First-principles data

Compound	Symmetry	System	Method	Remark	Result
orthorhombic IrTa	Pmma, No. 51	substitutional Mn on the Ta site (site 2 of 2), 1 in 12	r2SCAN meta-GGA	-	substitutional energy 0.5 eV
CaSiN2	I-42d	(110) surface, 9.2 Å film	vdW-DF3-opt1	-	EA 2.0 eV
trigonal In4N2PAs	P3m1, No. 156	neutral vacant In site (next to 4 N), 32-atom cell, from the pure elements	PET-OMat-S (machine-learned potential)	-	formation enthalpy 4.1 eV
orthorhombic Au2W	Cmcm, No. 63	-	DFT (PBEsol)	-	V/N 16 Å3/atom
triclinic Y6Sb2AsTe3	P-1, No. 2	neutral vacant Y site (next to 3 Sb and 3 Te), 36-atom cell	DFT (PBEsol)	-	density of electronic states g(E) within roughly 0.4 eV on either side of the Fermi level 0.318 states/eV per atom
tetragonal CaKAs	P4/nmm, No. 129	-	DFT (PBEsol)	-	CBM effective mass 0.24 mₑ
tetragonal ordered In0.8Al0.2P0.8As0.2	I-4m2, No. 119	(100) face, 6.2 Å film	HSE03	-	EA 4.6 eV
tetragonal RhNb4Ti4	I4/mmm, No. 139	(110) face, 13.6 Å film	rev-vdW-DF2	doubtful: it includes the strain energy of another functional's geometry	E_surf 2.3 J/m²
rhombohedral ordered Lu2Zr1.5Ti0.5O7	R-3m, No. 166	-	r2SCAN meta-GGA	-	median ħω of optical transitions 8.639 eV
triclinic TaTi2Si5Ge	P1, No. 1	-	r2SCAN meta-GGA	-	mass per unit volume 6.277 g/cm³; avg. NN distance r_NN 2.565 Å; lattice constant a 4.753 Å; lattice parameter b 4.759 Å; length of lattice vector c 6.600 Å; average bond length from Ge to its 10 closest atoms 2.696 Å
tetragonal Ga7ZnCa2	P-4m2, No. 115	neutral vacant Ca site, 30-atom cell	HSE06 hybrid DFT	-	density of electronic states g(E) within roughly 0.4 eV on either side of the Fermi level 0.231 states/eV per atom
IrIn3	Pnma	(110) surface, 13.9 Å film	HSE06 hybrid DFT	doubtful: it includes the strain energy of another functional's geometry	E_surf 0.9 J/m²
cubic Bi4U3Y	Pm-3m, No. 221	-	DFT (PBEsol)	-	V/N 30 Å3/atom
AlB2-type tantalum diboride	P6/mmm, No. 191	substitutional Te on the B site, 1 in 16	HSE06 hybrid DFT	-	substitutional energy 11.0 eV
monoclinic ordered Hf0.5Zr0.5STe	P2/m, No. 10	-	r2SCAN+rVV10	-	average interlayer distance d 6.511 Å
Ni2AuIn2	P4/mbm	Pb substituting for In, 1 in 12	BLYP	doubtful: it includes the strain energy of another functional's geometry	substitutional energy 0.7 eV